First-principles data

diamond-cubic germanium (No. 227), mercury substitutional, at the measured lattice, charge -1, spin 1/2, about Cs symmetry, nucleus: Ge with 3 Ge at 2.42 to 2.44 Å and 1 Hg at 2.59 Å, with the most spin / PBEsol on HSE06 geometries (remark: probably depends on the cell's size; sensitive to the k-mesh) / net spin on the atom (in its Voronoi cell): 0.129 electrons
monoclinic zirconia (No. 14), nitrogen incorporated on the oxygen sublattice adjacent to carbon incorporated on the oxygen sublattice, charge +2, spin 1/2, on the O site with 3 Zr at a mean 2.09 Å and the O site with 3 Zr at a mean 2.09 Å, about C1 symmetry, nucleus: C with 1 N at 1.23 Å and 2 Zr at 2.29 to 2.41 Å, part of the defect and with the most spin / r²SCAN on HSE06 geometries / net spin on the atom (in its Voronoi cell): 0.373 electrons
zincblende gallium phosphide, zinc incorporated on the gallium sublattice adjacent to cadmium incorporated on the gallium sublattice, charge -1, spin 1/2, about Cs symmetry, nucleus: P with 4 Ga at 2.35 to 2.37 Å, 3.73 Å from the atom with the most spin, mean of 2 alike / r²SCAN on HSE06 geometries / net spin on the atom (in its Voronoi cell): 0.026 electrons
ferroelectric orthorhombic hafnium oxide, titanium incorporated on the hafnium sublattice, charge +1, spin 1/2, about C1 symmetry, nucleus: Hf with 7 O at 2.03 to 2.26 Å, 2.26 Å from the atom with the most spin / r²SCAN on HSE06 geometries (remark: a lower, rearranged state exists; the electron may be partly the host's own) / net spin on the atom (in its Voronoi cell): -0.005 electrons
zincblende gallium arsenide, hydrogen interstitial adjacent to gallium on the arsenic site, charge 0, spin 1/2, about Cs symmetry, nucleus: Ga with 1 H at 1.69 Å and 3 Ga at 2.37 to 2.57 Å, part of the defect and with the most spin / PBEsol on HSE06 geometries / net spin on the atom (in its Voronoi cell): 0.165 electrons
diamond cubic Si (Fd-3m), Sb on Si's site next to Te on Si's site, charge 0, spin 1/2, about C3v symmetry, nucleus: Te with 3 Si at 2.56 to 2.57 Å and 1 Sb at 3.25 Å, part of the defect, 2.56 Å from the atom with the most spin / DD-PBE0 on HSE06 geometries (remark: the cell is far too small for this state) / net spin on the atom (in its Voronoi cell): 0.028 electrons
C-type yttrium oxide, hafnium incorporated on the yttrium sublattice adjacent to calcium incorporated on the yttrium sublattice, charge -1, spin 1/2, on the Y site with 6 O at a mean 2.28 Å and the Y site with 6 O at a mean 2.28 Å, about C1 symmetry, nucleus: Hf with 6 O at 2.06 to 2.20 Å, part of the defect, 3.53 Å from the atom with the most spin / DD-PBE0 on HSE06 geometries / net spin on the atom (in its Voronoi cell): 0.004 electrons
ordered Hf₀.₅Zr₀.₅O₂ (No. 7), silver incorporated on the hafnium sublattice, polar orthorhombic phase, Hf and Zr in alternate (001) planes, charge 0, spin 1/2, about C1 symmetry, nucleus: Ag with 5 O at 1.99 to 2.53 Å, part of the defect, 2.53 Å from the atom with the most spin / r²SCAN on HSE06 geometries / net spin on the atom (in its Voronoi cell): 0.066 electrons
4H-SiC (P63mc), vanadium (V, which isn't a vacancy) on Si's site next to interstitial C, 4H polytype, charge 0, spin 1/2, on the quasi-cubic site of Si, about Cs symmetry, nucleus: Si with 4 C at 1.86 to 1.90 Å, 2.96 Å from the atom with the most spin, mean of 2 alike / PBEsol on HSE06 geometries / net spin on the atom (in its Voronoi cell): 0.012 electrons
sapphire (alumina), cobalt incorporated on the aluminum sublattice, charge +1, spin 1/2, about C3 symmetry, nucleus: Co with 6 O at 1.86 to 1.90 Å, part of the defect and with the most spin / DD-PBE0 on HSE06 geometries / net spin on the atom (in its Voronoi cell): 1.175 electrons
α-quartz silica, copper interstitial adjacent to hafnium incorporated on the silicon sublattice, charge 0, spin 1/2, about C1 symmetry, nucleus: Si with 4 O at 1.59 to 1.62 Å, 4.72 Å from the atom with the most spin / PBEsol on HSE06 geometries (remark: this charge is never the stable one) / net spin on the atom (in its Voronoi cell): 0.002 electrons
cubic indium oxide, beryllium incorporated on the indium sublattice, charge +1, spin 1, on the In site with 6 O at a mean 2.19 Å, about C1 symmetry, nucleus: In with 6 O at 2.14 to 2.32 Å, 2.14 Å from the atom with the most spin / DD-PBE0 on HSE06 geometries (remark: a lower, rearranged state exists) / net spin on the atom (in its Voronoi cell): -0.009 electrons
carbon (No. 227), sodium substitutional, charge -2, spin 1/2, about C3v symmetry, nucleus: C with 4 C at 1.47 to 1.56 Å and 1 Na at 2.46 Å, 1.47 Å from the atom with the most spin, mean of 3 alike / r²SCAN on HSE06 geometries / net spin on the atom (in its Voronoi cell): -0.008 electrons
β-gallium oxide, sulfur incorporated on the oxygen sublattice adjacent to nitrogen incorporated on the oxygen sublattice, charge 0, spin 1/2, on the O site with 3 Ga at a mean 1.91 Å and the O site with 3 Ga at a mean 1.87 Å, about C1 symmetry, nucleus: Ga with 4 O at 1.83 to 1.86 Å, 3.29 Å from the atom with the most spin / HSE (remark: this charge is never the stable one) / net spin on the atom (in its Voronoi cell): -0.001 electrons / net p spin on the atom (in its PAW sphere): -0.001 electrons
hafnon (hafnium silicate), iron incorporated on the hafnium sublattice, charge -1, spin 5/2, about D2d symmetry, nucleus: Si with 4 O at 1.61 to 1.64 Å, 2.99 Å from the atom with the most spin, mean of 2 alike / PBEsol on HSE06 geometries / net spin on the atom (in its Voronoi cell): 0.003 electrons
wurtzite gallium nitride, silver incorporated on the gallium sublattice, charge 0, spin 1, about Cs symmetry, nucleus: Ag with 4 N at 2.13 to 2.18 Å, part of the defect, 2.18 Å from the atom with the most spin / HSE / net spin on the atom (in its Voronoi cell): 0.456 electrons / net s spin on the atom (in its PAW sphere): -0.013 electrons / net p spin on the atom (in its PAW sphere): 0.024 electrons / net d spin on the atom (in its PAW sphere): 0.408 electrons / net f spin on the atom (in its PAW sphere): 0.001 electrons